Calculated properties

Q: What does r²SCAN give for the neutral Si self-interstitial in Ga4Zn3Sr2Si in P-4m2, tetragonal (30-atom cell)?
A: The largest shift of a host atom is 1.062 Å.

Q: What does LDA give for VMo3S3Se5 in P3m1, trigonal?
A: The density of states within about 0.4 eV of the Fermi level is 0.270 states/eV per atom, the spin polarisation near the Fermi level is -2.52 % and the largest spin moment on one atom is 0.263 μB.

Q: What does GGA-PBEsol give for a neutral Ga vacancy (site 7 of 8) in Ga8P2As3Sb3 in P3m1, trigonal (48-atom cell)?
A: The calculated gap between filled and empty levels is 0.000 eV.

Task: estimate the vdW-DF-C09 result for the (100) surface of LiCaBi in Pnma (11.5 Å film).
Answer: ionization potential 3.08 eV

Q: What does PET-OMat-S (machine-learned potential) give for substitutional Na on the Sr site in PdSrSb in I4_1md, tetragonal (1 in 10)?
A: The substitution energy is 1.75 eV.

Task: estimate the GGA-PBEsol result for SnInPd2Ni4 in Amm2, orthorhombic.
Answer: volume 13.6 Å³ per atom

Task: estimate the BEEF-vdW result for the PtZr2Ge2(100) surface in P4/mbm, tetragonal (13.1 Å film).
Answer: work function 3.76 eV

Q: What does optB88-vdW give for a neutral Si-on-Pd antisite (11-fold site) in YPd5Si in P4/mmm (28-atom cell)?
A: The density of states within about 0.4 eV of the Fermi level is 0.301 states/eV per atom.

Q: What does WC give for the L10 RhV(110) surface (21.0 Å film)?
A: The density of states within about 0.2 eV of the Fermi level is 1.114 states/eV per atom.

Task: estimate the HSE result for the YBa2O3F(100) surface in P4/nmm, tetragonal (8.7 Å film).
Answer: calculated smallest direct gap 3.780 eV

Q: What does r²SCAN give for the Ga2AgSc8(110) surface in C2/m, monoclinic (8.9 Å film)?
A: The density of states within about 0.2 eV of the Fermi level is 1.290 states/eV per atom.

Q: What does r²SCAN give for neutral antisite Mn on the Sb sublattice in inverse Heusler CoMn2Sb (32-atom cell) (remark: doubtful: the cell may not be fully relaxed)?
A: The density of states within about 0.4 eV of the Fermi level is 0.745 states/eV per atom, the spin polarisation near the Fermi level is -42.63 %, the net spin moment of the cell is 68.64 μB and the largest spin moment on one atom is 3.725 μB.

Q: What does SCAN give for MnLiNaBr2Cl2 in Pm, monoclinic (remark: doubtful)?
A: The hole mass (harmonic mean over directions) is 2.396 m_e.

Task: estimate the r²SCAN result for MgRh2Bi4 in R-3m.
Answer: lattice constant a 4.523 Å, lattice constant c 28.97 Å, density 10.35 g/cm³, mean distance to the nearest neighbour 2.790 Å and shortest distance between two atoms 2.736 Å

Q: What does HSE give for substitutional Sb on the Sn site in Sn2Co in I4/mcm, tetragonal (1 in 16)?
A: The substitution energy is 0.18 eV.

Q: What does r²SCAN give for Ga substituting for Sn (next to 5 S and 1 Te) in Sn4S6SeTe in Cm (1 in 8)?
A: The substitution energy is 0.51 eV.